compound  space group  case  method  remark  result
Zr3Nb2N5  C2/m  (100) surface, 9.2 Å film  r2SCAN  -  specific surface energy 2.54 J/m2
La2H5(110)  I41/amd  slab thickness = 5.8 Å  LDA  -  work function φ 2.46 eV
Y3IrCuNiAl3  P-6  -  HSE06  doubtful: it includes the strain energy of another functional's geometry  formation energy from the elements -0.72 eV per atom
CoNi2Ga3  P4/mmm  (110) surface, 8.0 Å film  HSEsol  -  work function φ 4.83 eV
YIrZn  Cmcm  -  r2SCAN+SOC  -  theoretical Eg 0.00 eV
ScIn2GaN4  Cm  Cd_Sc center, 1/4 substitution  r2SCAN  -  theoretical maximum gap around the Fermi energy 1.350 eV; theoretical E_gap (HOMO-LUMO) 0.000 eV
Nb5B2As  Fmmm  neutral H interstitial, 32-atom cell, from the pure elements  rev-vdW-DF2  doubtful: it includes the strain energy of another functional's geometry  defect formation enthalpy ΔHf -0.59 eV
Mg4Pt5Al  P4/mmm  neutral Mg_Al center, 40-site supercell  r2SCAN  -  mean outward relaxation of the nearest neighbours around the defect 0.033 Å; largest atomic shift in the host crystal 0.052 Å
CoPt3Se8  R-3m  -  PBEsol  doubtful: it includes the strain energy of another functional's geometry  formation energy from the elements -0.35 eV per atom
lanthanum cuprate  Cmce  Sn_Cu center, 1/4 substitution  r2SCAN  -  DOS within ~0.4 eV of EF 0.089 states/eV per atom
MgCr2Te4  Fd-3m  neutral Cu_i center, 28-site supercell  r2SCAN  -  total magnetic moment per cell 25 μB; largest single-site spin moment (m_max) 3.414 μB
Ca2Cu4SiAs3  P-4m2  -  PBEsol  -  DOS within ~0.4 eV of EF 0.275 states/eV per atom
ZrNbO4F  P2221  S_O center (next to 1 Nb), 1/16 substitution  LDA  doubtful: it includes the strain energy of another functional's geometry  energy of substitution 3.68 eV
Pt3Ag(11-20)  R-3m  slab thickness = 6.9 Å  r2SCAN  -  average distance from each atom to its closest neighbor 2.648 Å; slab thickness between the outermost nuclei 5.778 Å; minimum distance between any two atoms 2.575 Å
Cu2HgGeS2Se2  Fmm2  -  r2SCAN+D3(BJ)-ATM  doubtful: the gap is so narrow that the bands may be inverted  hole effective mass (harmonic mean over directions) 0.607 m_e
Ti3TlC  Pm-3m  -  MGGAC  -  DOS within ~0.4 eV of EF 0.714 states/eV per atom
Ba4PdRh7Cd4  Cm  -  PET-OMat-S (machine-learned potential)  -  formation energy from the elements -0.14 eV per atom
Ga5Al2Sb7  Cm  -  r2SCAN  -  unit-cell edge length a 7.526 Å; lattice parameter b 4.344 Å; c-axis lattice parameter 24.96 Å
dihafnium silicide  I4/mcm  Mg_Si center, 1/8 substitution  r2SCAN  -  energy of substitution 3.65 eV
La3Au2Si4(010)  C2/m  slab thickness = 4.2 Å  BEEF-vdW  -  work function φ 3.74 eV
BeZn2Te3  P3m1  (11-20) surface, 4.2 Å film  r2SCAN  -  electron affinity χ 2.84 eV
Cu4ZrS4(001)  I-42m  slab thickness = 10.7 Å  HSE06  -  theoretical Eg (direct) 2.534 eV
ordered Ga0.125Al0.875P  P-42m  neutral V_Al center (site 3 of 4), 64-site supercell  HISS  -  theoretical E_gap (HOMO-LUMO) 1.367 eV; total magnetic moment per cell 3 μB; largest single-site spin moment (m_max) 0.392 μB
wolframite-type magnesium tungstate  -  Au_Mg center, 1/4 substitution  M08-SO  doubtful  total magnetic moment per cell 0.250 μB; largest single-site spin moment (m_max) 0.177 μB